Within rev-vdW-DF2, CO2 adsorbed on the N-terminated (10-11) surface of ε-TaN is found to have a shortest bond from adsorbate O to surface Ta of 2.14 Å, a shortest bond from adsorbate C to surface Ta of 2.20 Å and a longest O-C bond length within the adsorbate of 1.46 Å.